Y2Pt4ZnAl3 (space group P-4m2) | GGA-PBEsol | DOS near E_F (about ±0.2 eV): 0.479 states/eV per atom
CoRhCaP2 (space group I-4m2, no. 119), (100) biaxial strain, ε = +1.5% | N12 | net magnetic moment μ: 0.13 μ_B/atom
Ru2NiAl (space group P4/mmm) | GGA-PBEsol | c13: 206.9 GPa | c33: 333.5 GPa | c44: 177.9 GPa | Voigt-Reuss-Hill Poisson ratio ν_VRH: 0.291 | polycrystalline longitudinal sound velocity: 6.562 km s⁻¹ | polycrystalline transverse sound velocity: 3.562 km s⁻¹
Ag3Cu3Ti2 (space group Pmm2, no. 25) | r²SCAN | distance from titanium to the furthest atom in its first coordination sphere: 2.852 Å
Zn7CaO12 (space group Im-3, no. 204), (001) biaxial strain, ε = +3% | r²SCAN | DOS near E_F (about ±0.4 eV): 0.774 states/eV per atom | average in-plane normal stress (+ tensile, − compressive): 5.251 GPa
Cd6S2Se3Te (space group Pm, no. 6), [001] axis strained uniaxially by +1.6% | HSE06@PBE | computed smallest direct gap: 1.011 eV
Ni2ZrSb2 (space group I4/mmm, no. 139) | PET-OMat-S (machine-learned potential) | volume: 18.3 Å³ per atom
Mo8W2Nb (space group C2/m, no. 12), (001) biaxial strain, ε = +2.4% | OFR2 | DOS near E_F (about ±0.4 eV): 0.577 states/eV per atom
tetragonal YSF | GGA-PBEsol | computed electronic band gap: 1.10 eV
MoLi2O4 (space group Fd-3m, no. 227) | HSE06+BSE | binding energy of the lowest zero-momentum exciton: 2.274 eV | optical gap (lowest bright exciton): 3.520 eV | n(589 nm) with excitonic effects: 1.888
C26H28N4O2 (space group P21/c, no. 14), at 0.5 GPa | rVV10 | frequency of the lowest Γ-point optical mode (negative values denote imaginary frequencies): 24.37 cm^-1
Sb6TeSe3 (space group Pm), +1.2% biaxial strain in the (100) plane | r²SCAN | distance from selenium to the furthest atom in its first coordination sphere: 3.813 Å | strain component in the direction normal to (100): -0.632 %